Simulation summary

With r2SCAN, we obtain for ZnP3O9 in Cc a mean atoms-in-molecules (AIM) basin volume for Zn of 8.3 Å^3, a mean atoms-in-molecules (AIM) basin volume for P of 2.9 Å^3 and a mean atoms-in-molecules (AIM) basin volume for O of 16.0 Å^3.
Calculations on PdSe₆Ti₂ in C2/m, no. 12 with r2SCAN+rVV10 yield a mean atoms-in-molecules (AIM) basin volume for Pd of 18.2 Å^3, a mean atoms-in-molecules (AIM) basin volume for Ti of 9.6 Å^3 and a mean atoms-in-molecules (AIM) basin volume for Se of 26.7 Å^3.
Calculations on C₁₃H₈CuN₇S in P2₁/m, no. 11 with r2SCAN+rVV10 yield a mean atoms-in-molecules (AIM) basin volume for Cu of 13.1 Å^3, a mean atoms-in-molecules (AIM) basin volume for C of 9.4 Å^3, a mean atoms-in-molecules (AIM) basin volume for N of 14.7 Å^3, a mean atoms-in-molecules (AIM) basin volume for H of 5.8 Å^3 and a mean atoms-in-molecules (AIM) basin volume for S of 27.7 Å^3.
Calculations on GaNa₂PaS₅ in Cmc2₁, no. 36 with r2SCAN+rVV10 yield a mean atoms-in-molecules (AIM) basin volume for Na of 10.1 Å^3, a mean atoms-in-molecules (AIM) basin volume for Ga of 12.9 Å^3, a mean atoms-in-molecules (AIM) basin volume for Pa of 18.7 Å^3 and a mean atoms-in-molecules (AIM) basin volume for S of 32.2 Å^3.
With r2SCAN+rVV10, we obtain for Rb2SnTeSe2 in P-1 a mean atoms-in-molecules (AIM) basin volume for Rb of 30.5 Å^3, a mean atoms-in-molecules (AIM) basin volume for Sn of 22.8 Å^3, a mean atoms-in-molecules (AIM) basin volume for Te of 55.4 Å^3 and a mean atoms-in-molecules (AIM) basin volume for Se of 44.2 Å^3.
With r2SCAN+rVV10, we obtain for KNa₃Se₆Zr₂ in C2/m, no. 12 a mean atoms-in-molecules (AIM) basin volume for K of 18.5 Å^3, a mean atoms-in-molecules (AIM) basin volume for Na of 9.7 Å^3, a mean atoms-in-molecules (AIM) basin volume for Zr of 13.8 Å^3 and a mean atoms-in-molecules (AIM) basin volume for Se of 37.1 Å^3.
Calculations on FeNi2GaN in P4/mmm with r2SCAN yield a mean atoms-in-molecules (AIM) basin volume for Fe of 10.3 Å^3, a mean atoms-in-molecules (AIM) basin volume for Ni of 10.7 Å^3, a mean atoms-in-molecules (AIM) basin volume for Ga of 13.8 Å^3 and a mean atoms-in-molecules (AIM) basin volume for N of 7.8 Å^3.
With r2SCAN+rVV10, we obtain for Cs2NiSb2 in Cmcm a mean atoms-in-molecules (AIM) basin volume for Cs of 39.2 Å^3, a mean atoms-in-molecules (AIM) basin volume for Ni of 17.2 Å^3 and a mean atoms-in-molecules (AIM) basin volume for Sb of 43.4 Å^3.